Relaxed structures from a DFT study of Rh on Hf's site in HfZrO4 (P21)

They can include metastable forms and reference structures, such as a clean host or a free molecule. Learned potentials proposed many of the starting structures, and made any amorphous part.

A periodic cell (Hf15O64RhZr16, charge -2, net moment 1 μB), relaxed in DD-RSH-CAM with forces of up to 0.10 eV/Å left:
96
Lattice="-0.0046 0 10.5321 10.0993 0 5.2652 -0.0023 10.1551 5.266" pbc="T T T"
O 2.207 0.769 1.909
Zr 1.151 2.528 2.422
Zr 3.857 0.008 2.773
O 2.865 3.237 3.325
O 5.208 1.268 3.817
O 0.2 1.288 3.86
O 0.19 6.381 3.857
O 0.166 3.842 4.08
O 2.865 0.733 4.547
O 7.856 0.765 4.551
O 2.907 5.704 4.555
Hf 3.85 2.529 5.085
Hf 1.177 0.013 5.418
Hf 1.198 5.096 5.46
O 2.18 3.263 5.954
O 7.251 3.285 5.992
O 2.203 7.873 5.988
O 4.855 1.274 6.45
O 4.894 6.32 6.456
O 9.719 1.415 6.632
O 4.886 3.797 6.716
O 2.162 0.732 7.18
O 7.172 0.702 7.205
O 7.249 5.829 7.18
O 2.119 5.642 7.276
Zr 6.236 2.519 7.739
Zr 1.159 2.551 7.732
Zr 1.193 7.597 7.722
Zr 6.239 7.615 7.735
Zr 8.941 0.043 8.031
Zr 3.862 5.039 8.086
Zr 8.925 5.109 8.084
O 2.862 3.239 8.618
O 7.897 3.313 8.62
O 2.857 8.371 8.606
O 7.919 8.358 8.621
O 5.213 1.268 9.097
O 5.217 6.345 9.088
O 0.156 6.379 9.121
O 0.163 8.92 9.323
O 5.228 8.881 9.328
O 5.199 3.798 9.365
O 0.17 3.864 9.354
O 2.873 0.713 9.797
O 7.892 0.78 9.788
O 2.848 5.847 9.826
O 7.903 5.857 9.818
Hf 3.812 2.473 10.364
Hf 8.932 2.553 10.359
Hf 3.87 7.614 10.361
Hf 8.982 7.68 10.359
Hf 6.234 0.001 10.682
Hf 1.164 5.114 10.718
Hf 6.242 5.067 10.696
Hf 6.212 10.148 10.708
O 2.204 3.336 11.247
O 7.263 3.299 11.25
O 2.198 8.375 11.242
O 7.27 8.38 11.244
O 4.89 1.262 11.715
O 9.93 1.284 11.672
O 4.882 6.343 11.698
O 9.893 6.352 11.745
O 4.875 8.876 11.948
O 9.962 8.903 11.94
O 4.903 3.798 11.985
O 9.911 3.817 11.963
O 7.244 0.759 12.428
O 7.23 5.821 12.447
O 2.185 5.842 12.463
Zr 6.242 2.538 13.007
Zr 6.243 7.625 12.984
Zr 1.175 7.671 13.013
Zr 8.928 0.025 13.326
Zr 3.845 5.044 13.311
Zr 8.908 5.093 13.339
Zr 3.824 10.147 13.359
O 7.859 3.352 13.901
O 2.904 8.301 13.867
O 7.917 8.353 13.868
O 10.081 1.428 14.219
O 5.222 6.33 14.338
O 5.209 3.799 14.622
O 0.21 8.938 14.556
O 5.253 8.886 14.586
O 7.888 5.86 15.091
Hf 8.936 2.513 15.629
Hf 3.902 7.545 15.596
Hf 8.917 7.646 15.615
Hf 6.244 5.042 15.966
Rh 1.337 9.936 16.094
O 7.248 8.385 16.518
O 9.92 6.407 17.008
O 9.952 3.895 17.23
O 4.86 8.874 17.21
O 9.923 8.921 17.203

A periodic cell (Hf15O64RhZr16, charge -3), relaxed in DD-RSH-CAM with forces of up to 0.13 eV/Å left:
96
Lattice="-0.0046 0 10.5321 10.0993 0 5.2652 -0.0023 10.1551 5.266" pbc="T T T"
O 2.255 0.835 1.913
Zr 1.189 2.518 2.413
Zr 3.866 0.001 2.778
O 2.853 3.252 3.379
O 0.214 1.28 3.85
O 5.216 1.262 3.82
O 0.19 6.338 3.852
O 0.155 3.825 4.082
O 2.866 0.741 4.548
O 7.866 0.779 4.543
O 2.883 5.72 4.53
Hf 3.869 2.518 5.094
Hf 1.174 0.017 5.416
Hf 1.198 5.066 5.444
O 2.198 3.246 5.977
O 7.277 3.287 5.989
O 2.204 7.944 6.009
O 4.872 6.319 6.434
O 4.869 1.263 6.45
O 9.689 1.314 6.623
O 4.894 3.789 6.722
O 2.177 0.743 7.184
O 7.173 0.684 7.201
O 2.132 5.641 7.247
O 7.235 5.814 7.179
Zr 6.256 2.508 7.731
Zr 1.191 2.553 7.741
Zr 1.173 7.626 7.659
Zr 6.213 7.612 7.724
Zr 3.859 5.061 8.073
Zr 8.919 5.093 8.082
O 2.867 3.279 8.645
O 7.911 3.286 8.609
O 2.83 8.407 8.616
O 7.823 8.376 8.636
O 0.078 1.34 9.008
O 5.278 1.273 9.101
O 0.138 6.383 9.108
O 5.206 6.352 9.077
O 0.145 8.92 9.336
O 5.195 8.89 9.331
O 5.211 3.812 9.374
O 0.209 3.859 9.354
O 2.976 0.789 9.757
O 7.912 0.751 9.809
O 7.901 5.833 9.799
O 2.827 5.899 9.79
Hf 3.835 2.52 10.376
Hf 8.945 2.523 10.357
Hf 3.842 7.634 10.358
Hf 8.981 7.666 10.374
Rh 1.227 0.955 10.706
Hf 1.186 5.148 10.728
Hf 6.254 5.065 10.706
Hf 6.231 10.127 10.703
O 7.299 3.291 11.247
O 2.181 8.404 11.245
O 7.228 8.355 11.233
O 2.435 3.616 11.399
O 4.904 1.282 11.713
O 9.936 1.281 11.703
O 4.871 6.332 11.671
O 9.91 6.292 11.712
O 4.859 8.869 11.949
O 5.002 3.812 12.028
O 9.935 3.792 11.976
O 9.794 8.751 12.03
O 7.241 0.733 12.428
O 7.252 5.825 12.443
O 2.18 5.945 12.464
Zr 6.276 2.519 13.02
Zr 6.21 7.602 12.986
Zr 1.136 7.703 13.036
Zr 3.792 5.01 13.254
Zr 8.933 5.09 13.33
Zr 8.933 10.126 13.303
Zr 3.851 10.151 13.355
O 7.916 3.316 13.897
O 2.868 8.35 13.872
O 7.85 8.338 13.912
O 5.194 6.309 14.306
O 0.072 8.835 14.463
O 5.222 3.779 14.636
O 5.225 8.884 14.589
O 7.883 5.829 15.084
Hf 8.964 2.528 15.628
Hf 3.841 7.556 15.584
Hf 8.903 7.634 15.61
Hf 6.229 10.151 15.945
Hf 6.227 5.046 15.954
O 7.231 8.362 16.518
O 9.895 6.388 17.014
O 9.986 3.854 17.206
O 4.856 8.885 17.213
O 9.889 8.919 17.166
Zr 8.918 10.12 18.608

A periodic cell (Hf15O64RhZr16, charge -4, net moment 1 μB), relaxed in DD-RSH-CAM with forces of up to 0.14 eV/Å left:
96
Lattice="-0.0046 0 10.5321 10.0993 0 5.2652 -0.0023 10.1551 5.266" pbc="T T T"
O 2.285 0.867 1.918
Zr 1.164 2.475 2.415
O 2.836 3.256 3.366
O 0.199 1.228 3.845
O 5.19 1.251 3.779
O 0.178 6.283 3.853
O 0.141 3.768 4.128
O 2.859 0.708 4.539
O 7.819 0.719 4.552
O 2.896 5.658 4.597
Hf 3.852 2.494 5.076
Hf 1.19 4.995 5.497
O 2.205 3.175 6.019
O 7.254 3.253 6.003
O 2.122 7.866 5.97
O 4.896 1.306 6.414
O 4.887 6.328 6.457
O 9.731 1.349 6.626
O 4.896 3.809 6.729
O 2.161 0.575 7.122
O 7.163 0.661 7.211
O 2.131 5.686 7.245
O 7.24 5.784 7.193
Zr 6.224 2.482 7.726
Zr 1.126 7.574 7.694
Zr 6.238 7.592 7.749
Zr 1.308 2.371 7.853
Zr 3.833 10.139 7.992
Zr 8.91 5.029 8.096
Zr 3.868 5.114 8.063
O 7.898 3.244 8.623
O 2.857 3.472 8.624
O 7.843 8.343 8.648
O 2.827 8.367 8.568
O 5.183 1.23 9.127
O 0.137 6.313 9.1
O 5.222 6.356 9.118
O 0.147 8.863 9.288
O 5.189 8.874 9.344
O 2.605 1.285 9.42
O 0.162 3.787 9.415
O 5.241 3.808 9.358
O 7.889 0.73 9.797
O 7.887 5.819 9.814
O 2.84 5.878 9.833
Hf 3.856 2.581 10.335
Hf 8.939 2.478 10.395
Hf 3.845 7.628 10.373
Hf 8.985 7.636 10.363
Hf 1.163 10.11 10.645
Hf 1.171 5.075 10.708
Hf 6.249 5.075 10.727
Hf 6.175 10.115 10.712
O 2.131 8.297 11.196
O 7.212 8.324 11.236
O 7.282 3.294 11.258
O 2.25 3.378 11.28
O 9.951 1.208 11.666
O 4.891 1.286 11.673
O 9.879 6.244 11.72
O 4.864 6.346 11.71
O 9.96 3.722 12.037
O 4.915 3.817 12.003
O 9.799 8.74 11.993
O 4.821 8.89 11.964
O 7.234 0.738 12.412
O 2.15 5.785 12.468
O 7.232 5.789 12.464
Zr 6.23 2.513 13.004
Zr 1.1 7.603 12.98
Zr 6.209 7.612 12.98
Zr 3.809 5.044 13.341
Zr 8.922 4.997 13.332
Zr 8.944 10.134 13.254
Zr 3.735 10.052 13.516
O 2.899 8.112 13.781
O 7.843 3.299 13.91
O 7.87 8.308 13.891
O 10.017 1.364 14.199
O 5.212 6.301 14.355
O 0.105 8.792 14.424
O 5.209 3.77 14.627
O 5.279 8.833 14.565
O 7.883 5.797 15.101
Hf 8.931 2.433 15.64
Hf 3.867 7.561 15.604
Hf 8.889 7.598 15.589
Rh 2.254 9.784 15.773
Hf 6.217 10.13 15.945
Hf 6.229 5.02 15.97
O 7.249 8.344 16.52
O 9.895 6.347 16.996
O 9.869 8.864 17.131
O 4.931 8.86 17.244
O 9.962 3.842 17.255
Zr 8.918 10.103 18.575

A periodic cell (Hf15O64RhZr16, charge -5), relaxed in DD-RSH-CAM with forces of up to 0.16 eV/Å left:
96
Lattice="-0.0046 0 10.5321 10.0993 0 5.2652 -0.0023 10.1551 5.266" pbc="T T T"
Zr 1.165 2.595 2.389
O 2.801 3.364 3.398
O 0.239 1.315 3.814
O 5.227 1.289 3.821
O 0.168 6.351 3.867
O 0.136 3.858 4.116
O 2.825 0.726 4.447
O 7.853 0.754 4.557
O 2.916 5.733 4.577
Hf 3.839 2.505 5.043
Hf 1.164 0.026 5.38
Hf 1.207 5.111 5.481
O 1.938 7.735 5.775
O 2.198 3.259 5.971
O 7.241 3.284 5.981
O 4.839 1.273 6.434
O 4.842 6.328 6.479
O 9.791 1.417 6.6
O 4.886 3.802 6.752
O 2.177 0.739 7.094
O 7.189 0.71 7.169
O 7.213 5.793 7.2
O 2.127 5.659 7.278
Zr 1.163 7.673 7.633
Zr 1.205 2.52 7.75
Zr 6.217 2.517 7.75
Zr 6.23 7.59 7.774
Zr 3.751 10.003 7.946
Zr 8.977 0.049 7.966
Zr 3.827 0.022 8.105
Zr 3.839 5.046 8.133
Zr 8.904 5.107 8.11
O 2.834 3.304 8.649
O 7.89 3.294 8.615
O 2.908 8.174 8.632
O 7.835 8.372 8.65
O 5.262 1.244 9.061
O 5.221 6.324 9.14
O 0.128 6.407 9.131
O 0.138 8.949 9.292
O 5.194 8.871 9.341
O 5.18 3.782 9.419
O 0.141 3.882 9.391
O 2.812 0.888 9.596
O 7.938 0.786 9.775
O 7.862 5.831 9.823
O 2.847 5.835 9.871
Hf 8.939 2.551 10.366
Hf 3.852 7.609 10.39
Hf 8.957 7.667 10.371
Hf 3.709 2.407 10.477
Hf 6.209 5.044 10.727
Hf 1.129 5.188 10.719
Hf 6.182 10.14 10.679
O 2.192 3.531 11.247
O 7.167 8.33 11.215
O 2.163 8.383 11.225
O 7.295 3.322 11.254
O 5.047 1.265 11.618
O 9.95 1.287 11.643
O 4.851 6.325 11.74
O 9.853 6.277 11.747
O 4.846 8.881 11.95
O 9.943 3.788 12.007
O 9.647 8.753 11.986
O 4.913 3.792 12.065
O 2.62 1.364 12.241
O 7.302 0.75 12.415
O 7.215 5.828 12.478
O 2.152 5.902 12.492
Zr 6.24 2.487 13.009
Zr 6.215 7.635 12.991
Zr 1.128 7.705 13.041
Zr 3.821 5.085 13.341
Zr 8.91 5.081 13.346
O 7.85 3.337 13.898
O 2.884 8.325 13.852
O 7.821 8.395 13.928
O 10.06 1.441 14.196
O 5.206 6.366 14.379
O 0.079 8.85 14.448
O 5.204 8.905 14.599
O 5.181 3.817 14.658
O 7.869 5.85 15.106
Hf 8.929 2.501 15.628
Hf 3.824 7.612 15.646
Hf 8.912 7.661 15.592
Hf 6.295 10.129 15.917
Hf 6.205 5.059 15.983
O 7.282 8.352 16.542
Rh 2.14 9.713 16.679
O 9.865 6.439 17.04
O 9.908 8.945 17.149
O 9.924 3.922 17.243
O 4.995 8.838 17.235
Zr 8.949 10.15 18.606
